DFT results

surface reaction RuH₂(PF₃)_ads → RuH₂_ads + PF₃_ads over Ru(0001) / harmonic transition-state theory on rev-vdW-DF2 (remark: this method missed its lab check on barriers; an earlier saddle may be higher) / log₁₀ of the forward rate constant kf (s⁻¹) at 200 °C: 10.3 / log₁₀ of the forward rate constant kf (s⁻¹) at 300 °C: 10.6 / log₁₀ of the forward rate constant kf (s⁻¹) at 400 °C: 10.9 / log10 of the site-normalized backward rate constant in s⁻¹ at unit coverages, 300 °C: 7.5
the reaction Al(CH3)2Cl* → Al(CH3)Cl* + CH3* on Al/Rh-terminated RhAl(110) / harmonic transition-state theory on r2SCAN+rVV10//rev-vdW-DF2 (remark: the same calculation in rev-vdW-DF2 missed its lab check on barriers) / log₁₀ of the forward rate constant kf (s⁻¹) at 200 °C: 12.6 / log₁₀ of the forward rate constant kf (s⁻¹) at 300 °C: 12.6 / log₁₀ of the forward rate constant kf (s⁻¹) at 400 °C: 12.6 / log10 of the site-normalized backward rate constant in s⁻¹ at unit coverages, 300 °C: 10.3 / log10 of the reactive sticking coefficient at 300 °C: 0.0